{"formula": "MoTe4Br", "sg": "P-1", "case": "at 2 GPa", "xc": "r2SCAN+rVV10", "remark": "doubtful", "hole effective mass (harmonic mean over directions) [m_0]": 0.650}
{"formula": "Hf2Zr3VN6", "sg": "C2", "xc": "MACE-MPA-0 (machine-learned potential)", "Hill-averaged shear modulus GH [GPa]": 123.5, "VRH Young's modulus [GPa]": 316.5, "isotropic Poisson ratio (VRH)": 0.282, "isotropic aggregate VP [km/s]": 6.665, "polycrystalline shear wave velocity [km/s]": 3.675, "elastic Debye temperature θD [K]": 538.8}
{"formula": "BiAlSb₂Te₆", "sg": "R3m, no. 160", "xc": "r2SCAN+D3(BJ)", "ΔHf [eV atom⁻¹]": -0.22}
{"formula": "Fe₃Pd", "sg": "Pm3̄m, no. 221", "xc": "DFT-PBEsol", "remark": "not the ground state", "average DOS within approximately ±0.2 eV of the Fermi level [states/eV per atom]": 1.227, "Fermi-surface average of vF [10⁵ m/s]": 3.069, "spin polarization near the Fermi level [%]": -21.88, "maximum site-projected spin moment [μB]": 2.442}
{"formula": "HfZrTiN3", "sg": "P3m1", "case": "+1.5% biaxial strain in the (0001) plane", "xc": "MS2", "remark": "doubtful: the k-mesh, or the interpolation on it, may be too coarse", "average DOS within approximately ±0.2 eV of the Fermi level [states/eV per atom]": 0.342}
{"formula": "zinc telluride (ZnTe)", "sg": "P6₃mc, no. 186", "case": "biaxially strained by -1% in the (0001) plane", "xc": "Stillinger-Weber (force field)", "strain energy per atom [meV atom⁻¹]": 1.528, "mean biaxial stress (tension positive) [GPa]": -0.872}
{"formula": "Hf₂Ta₃CrC₆", "sg": "Cm, no. 8", "xc": "DFT-PBE", "average DOS within approximately ±0.4 eV of the Fermi level [states/eV per atom]": 0.287, "spin polarization near the Fermi level [%]": 1.21, "maximum site-projected spin moment [μB]": 2.094}
{"formula": "Mg₃CdN₂I₂", "sg": "Cmm2, no. 35", "case": "uniaxial strain ∥ [010]: +0.8%", "xc": "PBE+D3", "strain energy per atom [meV atom⁻¹]": 0.469, "uniaxial tensile stress (negative in compression) [GPa]": 0.801}